First-principles data

We ran PBEsol ΔSCF on r²SCAN+rVV10 geometries on a W atom (bonded to 6 Cl, and to Ir of the surface) of intact adsorbed WCl6 on uncovered (111) face of iridium (coverage 0.98 per nm²) (remark: not checked against measurements; at best metastable, as a reacted form is lower; less sure for a transition metal in a compound) and found that its shift in W 4f7/2 core ionisation energy (binding energy plus adsorbate-free surface work function) relative to tungsten attached to 6 Cl in WCl6 gas is -4.01 eV.
We ran r²SCAN ΔSCF on r²SCAN+rVV10 geometries on a W atom (in Cl3HSW; bonded to 3 Cl and S, and to O of the surface) of the adsorbed product of the step O-WCl4* + H2S → O-WCl3(SH)* + HCl (earlier: WCl5 binds at O-H and loses Cl as HCl) on (101) surface of α-cristobalite SiO2 with a single-silanol density of 4.9 nm⁻² (coverage 0.61 per nm²) (remark: not checked against measurements; the product may have lower forms; about the mean of a spin-split line; less sure for a transition metal in a compound) and found that its XPS chemical shift of W 4f7/2 vs. W bonded to 6 F in WF6(g) is -4.71 eV, its ΔBE_initial(W 4f7/2) vs. W bonded to 6 F in WF6(g) is -2.83 eV and its screening term in ΔEB(W 4f7/2) relative to W bound to 6 F in WF6(g) is -1.88 eV.